Simulation summary

* LaCu2GaGe in I4mm, #107, neutral Cu monovacancy (VCu), 25-atom simulation cell, with respect to the elemental phases: PET-MAD-S 1.6 (machine-learned potential) defect formation enthalpy ΔHf 0.9 eV
* Hf2ZrCN2 in Immm, #71, (010) facet, 11.4 Å thick layer: optPBE-vdW N(E) within ~0.2 eV of EF 0.297 states/eV per atom
* Co2PtNiAl2 in P4mm, #99: DFT (r2SCAN) length of lattice vector a 2.809 Å, c-axis lattice parameter 9.145 Å, ρ 9.795 g/cm^3, mean nearest-neighbour distance 2.463 Å, minimum nearest-neighbour distance 2.413 Å
* FeCo4Ni in P3m1, #156: HSE12 (remark: doubtful: the run may have ended in a false, metastable or unconverged electronic or spin state) net magnetic moment μ 1.9 μB/atom
* molybdenum phosphide in I4_1md, #109, (110) facet, 6.8 Å thick layer: r2SCAN+SOC surface energy γ 2.0 J/m²
* V5S4 in I4/m, #87, Ag-for-vanadium substitution (Ag_V) (12-fold site), 1-in-15 replacement: SG4 (remark: doubtful: it includes the strain energy of another functional's geometry) energy of substitution 3.1 eV
* indium(III) telluride in P1, #1: HSE06+D3(BJ) (remark: doubtful: the step to a band edge, which was taken from another method's bands, may not hold here) calculated largest gap near EF 0.911 eV, calculated E_gap (HOMO-LUMO) 0.911 eV [lab value: In2Te3 (β, F-43m): band gap = 1.02 eV (300 K, indirect, optical)]
* Au5BiS4 in P-1, (100) surface, 8.1 Å film: DFT (PBEsol) electron affinity 4.4 eV
* Mo2CSi in P-6m2, #187, neutral Si monovacancy (VSi), supercell size: 36 atoms: DFT (r2SCAN) average outward breathing displacement of the defect's nearest neighbours 0.002 Å, largest displacement of a host atom 0.125 Å
* InSiTe3, neutral In monovacancy (VIn) in a sheet, supercell size: 30 atoms: r2SCAN+D3(BJ) electron work function 5.7 eV
* MgCu2SnSe4 in I-42m, #121, neutral antisite Mg on the Cu sublattice (MgCu), supercell size: 32 atoms: DFT (r2SCAN) average outward breathing displacement of the defect's nearest neighbours 0.124 Å, largest displacement of a host atom 0.134 Å
* KTe in P63/mmc, (11-20) surface, 5.6 Å film: HSE12 valence band maximum below the vacuum level 4.0 eV
* Cs2IrOCl5 in Cmcm: GW (G₀W₀@r2SCAN) calculated largest gap near EF 3.783 eV, calculated E_gap (HOMO-LUMO) 3.783 eV
* TiPt2 in Immm, #71: vdW-DF-cx (remark: doubtful: it includes the strain energy of another functional's geometry) formation energy -0.9 eV per atom
* Fe6Ga4Si3Ge5 in Amm2, #38: DFT (PBEsol) average volume per atom 13 Å³/atom
* LaMnSi in P4/nmm, #129, (100) facet, 10.0 Å thick layer: DFT (PBEsol) N(E) within ~0.2 eV of EF 0.806 states/eV per atom, spin polarization P close to the Fermi level -18.71 %, largest local magnetic moment (spin contribution) 2.019 Bohr magnetons